PBEsol gives an antifluorite magnesium germanide(110) slab (d_slab = 11.2 Å) a γ_surf of 0.86 J/m².
PET-OMat-S (machine-learned potential) predicts that a Co2NiB(110) slab in I-4 (d_slab = 11.8 Å) (remark: doubtful: the cells may differ in a second way, such as a distortion that only some of them made, so their differences needn't come from the stated change) has a γ_surf of 2.21 J/m².
HSE06 predicts that a La2PtSe(10-10) slab in R-3m (d_slab = 12.0 Å) (remark: doubtful: it includes the strain energy of another functional's geometry) has a γ_surf of 1.03 J/m².
MS0 predicts that the (001) surface of Ba2VO4 in I4/mmm (19.9 Å film) (remark: doubtful: it includes the strain energy of another functional's geometry) has a γ_surf of 0.32 J/m².
HSE06 predicts that the (10-10) surface of LaScNi2Ga2 in P-3m1 (11.0 Å film) (remark: doubtful: it includes the strain energy of another functional's geometry) has a γ_surf of 1.62 J/m².
PET-MAD-S 1.6 (machine-learned potential) predicts that a potassium hexafluoroarsenate(010) slab in C2/m (d_slab = 11.5 Å) has a γ_surf of 0.11 J/m².
HSE06 predicts that the (100) surface of RbLiZnO2 in C2/m (14.3 Å film) has a γ_surf of 0.53 J/m².
PBEsol predicts that a Ni5Zn2As(100) slab in I4/mmm (d_slab = 7.2 Å) has a γ_surf of 1.86 J/m².
HSE06 gives a LaIr2In2(100) slab in I4/mmm (d_slab = 4.3 Å) (remark: doubtful: it includes the strain energy of another functional's geometry) a γ_surf of 1.05 J/m².
AM05 predicts that a MgTi2C(11-20) slab in R-3m (d_slab = 9.2 Å) (remark: doubtful: it includes the strain energy of another functional's geometry) has a γ_surf of 2.37 J/m².
r2SCAN+SOC gives a TiTa2Nb2(100) slab in C2/m (d_slab = 20.0 Å) a γ_surf of 2.87 J/m².
MACE-MPA-0 (machine-learned potential) gives a Sc5SnBi4(100) slab in I4/m (d_slab = 9.4 Å) a γ_surf of 0.69 J/m².
HSE06 gives a ScInMnSe3(110) slab in Cmcm (d_slab = 11.1 Å) (remark: not the ground state; doubtful: it includes the strain energy of another functional's geometry) a γ_surf of 0.38 J/m².
HSE06 gives a Ca5PdAg4(101) slab in P4/mmm (d_slab = 14.1 Å) (remark: doubtful: it includes the strain energy of another functional's geometry) a γ_surf of 0.71 J/m².
PBEsol predicts that the (010) surface of NbCo6Al5 in Cmmm (18.3 Å film) has a γ_surf of 2.05 J/m².
PET-MAD-S 1.6+D3(BJ) (machine-learned potential) gives the (100) surface of SrAgTeF in P4/nmm (8.6 Å film) a γ_surf of 0.77 J/m².
r2SCAN+rVV10 predicts that the (0001) surface of MnFe2Ni2 in R-3m (8.0 Å film) has a γ_surf of 2.71 J/m².
r²SCAN gives the (001) surface of YNiAl3 in Pnma (5.3 Å film) a γ_surf of 1.77 J/m².
PBEsol predicts that a Cd5S4Se(11-20) slab in R-3m (d_slab = 3.8 Å) has a γ_surf of 0.49 J/m².
r²SCAN predicts that the (110) surface of NbPdSi in Pnma (8.1 Å film) has a γ_surf of 2.34 J/m².
PET-OMat-S+D3(BJ) (machine-learned potential) gives a CaMgGe(100) slab in P4/nmm (d_slab = 13.1 Å) a γ_surf of 1.12 J/m².
HSE06 predicts that a thallium manganese chloride(010) slab in Pnma (d_slab = 5.6 Å) has a γ_surf of 0.17 J/m².
HSE06 gives a ScSeS(100) slab in P-1 (d_slab = 7.4 Å) a γ_surf of 0.66 J/m².
HSE03 gives a Mg2FeGa3(10-10) slab in P6_3/mmc (d_slab = 9.0 Å) (remark: doubtful: it includes the strain energy of another functional's geometry) a γ_surf of 0.65 J/m².
BEEF-vdW predicts that a Ba6Sr8Ni(11-20) slab in R-3 (d_slab = 11.3 Å) (remark: doubtful: it includes the strain energy of another functional's geometry) has a γ_surf of 0.38 J/m².
SevenNet-l3i5 (machine-learned potential) predicts that a NbMn2(10-10) slab in P6_3/mmc (d_slab = 4.1 Å) has a γ_surf of 2.45 J/m².
EAM (force field) gives a FePt3Cu2(010) slab in Cmmm (d_slab = 5.8 Å) a γ_surf of 2.61 J/m².
HSE06 predicts that an iridium tetrafluoride(010) slab in Fdd2 (d_slab = 11.9 Å) has a γ_surf of 0.67 J/m².
SevenNet-0 (machine-learned potential) gives a SrBeAsH(11-20) slab in P3m1 (d_slab = 9.9 Å) a γ_surf of 0.54 J/m².
BEEF-vdW gives a Fe4NiAl5(110) slab in P4/mmm (d_slab = 6.1 Å) (remark: doubtful: it includes the strain energy of another functional's geometry) a γ_surf of 2.08 J/m².
PBEsol predicts that a MgAgP(110) slab in F-43m (d_slab = 6.4 Å) has a γ_surf of 0.82 J/m².
r²SCAN predicts that a La2Pd6P(0001) slab in R-3m (d_slab = 11.3 Å) has a γ_surf of 1.02 J/m².